Calculated properties

Br1 O4 Y3 (space group Cmcm) by DFT-r2SCAN → bulk modulus B 120 GPa
Cs1 La1 Te2 (space group R-3m) by DFT-HSE06 → computed min. direct gap 2.73 eV
O6 Pt1 Sb1 Y1 (space group P312) by a learned potential, at 300 K with vibrations, on a structure that the potential relaxed and DFT didn't → volume at 300 K from a machine-learned potential including vibrational effects 12.60 Å^3/atom
tellurium trioxide (TeO$_3$) (space group R-3c), wavelength: 193 by HSE06 with independent particles, at long wavelengths → HSE06 independent-particle refractive index in the long-wavelength limit 1.98, static birefringence Δn (HSE06, IPA) 0.012
t-lanthanum niobate by DFT-r2SCAN → total magnetic moment per atom 0.00 μB per atom
Gd4Sc4W3MoO24 (space group P1) by DFT-r2SCAN → shear modulus 80 GPa, Young's modulus E 207 GPa
Tl5TiF9 (space group Pmc21), (110) surface by DFT-r2SCAN → surface energy per unit area 0.17 J m⁻²
As3 Ga1 Zn1 (space group Pnn2) by DFT-r2SCAN → bulk modulus B 61 GPa
Ag4 Cu1 I5 (space group P-1) by DD-r²SCANH with spin-orbit coupling → computed energy gap 2.87 eV
Te4 Y3 (space group Pm-3m), (110)-oriented surface by r²SCAN+rVV10 → work function Φ 3.49 eV
N5 O1 P1 Si3 (space group P2$_1$) by derived from first-order quasi-harmonic phonons in HSE06 (with r²SCAN's k-mesh correction) → thermoelastic relaxation strength Δ$_{TE}$ (HSE06, T = 300 K) 0.23 parts per thousand
As1 Hg1 Li1 S4 (space group I-4) by DD-r²SCANH with spin-orbit coupling → computed energy gap 3.15 eV